Computed values

Crystal  System  Theory  Shortest Ta-Ta bond length at the adsorbate/surface interface [Å]  Nearest surface Al distance from adsorbate Ta [Å]  Nearest surface Al distance from adsorbate F [Å]  d_Ta–F of the adsorbed species [Å]
TaF4 adsorbate on Al-terminated Al3Ta(110) bearing 2.9 I atoms nm⁻²  surface cell area 1.4 nm²  rev-vdW-DF2  2.60  2.97  1.97  2.02